DFT results

* 2×1-reconstructed clean Ge(001), reaction Bi (adatom) + Ge (top layer) → Bi (top layer) + Ge (adatom) (incorporation of an adatom), 2.56 nm² supercell: rev-vdW-DF2//r²SCAN+rVV10 (remark: not checked against measurements) incorporation energy (negative if favourable) -0.25 eV
* single S atom inserted into amorphous WSi₂, in one cell, at the highest saddle of the easiest endless path, with nearby atoms Si 2.17, W 2.36, W 2.37, Si 2.45, W 2.78 Å away, without zero-point energy: RPBE on rescaled r²SCAN geometries (remark: not checked against measurements; a most stable site has a host atom moved to another place, and a lower one may have been missed; for H in metallic glasses such barriers are mostly above the measured ones; a learned potential made the glass) activation energy of diffusion 2.80 eV
* monoclinic HfO₂ (P2₁/c), La-S pair (La_Hf–S_O), lowest-energy structure taken separately for each charge: r2SCAN (remark: not checked against measurements) lowest principal value of the elastic dipole (positive if it expands the crystal) (charge -1, Fermi level at the valence band top) 10.4 eV, middle principal value of the elastic dipole (positive if it expands the crystal) (charge -1, Fermi level at the valence band top) 29.2 eV, highest principal value of the elastic dipole (positive if it expands the crystal) (charge -1, Fermi level at the valence band top) 40.6 eV
* TiSi₂ (Cmcm), Pt diffusion by exchange with a vacancy, replacing titanium, paired with a titanium vacancy, with a < c < b: r2SCAN Bader charge of Pt (in the lowest state) -1.59 e, magnetic moment of Pt (in the lowest state) 0 μB, relaxation volume (in the lowest state) 0.4 Å³, shortest Pt-Si distance (in the lowest state) 2.35 Å, shortest Pt-Ti distance (in the lowest state) 2.98 Å